Experiment gives GdMn2O5 (Pbam) a density of 6.46 g/cm³ (X-ray). r2SCAN+U predicts that mullite-type GdMn$_{2}$O$_{5}$ has a density of 6.43 g/cm³ and an energy above competing phases of -63 meV/atom. r2SCAN+rVV10 predicts that PdHfF6 (R-3) has a volume of 14.1 Å³/atom. DFT-r2SCAN predicts that Nb$_{4}$SnC$_{3}$ (P6$_{3}$/mmc) has a shear modulus of 112 GPa and a Young's modulus of 288 GPa. r2SCAN+rVV10 predicts that In$_{4}$BiAs$_{3}$ (P$\bar{4}$3m) has a volume of 30.4 Å³/atom.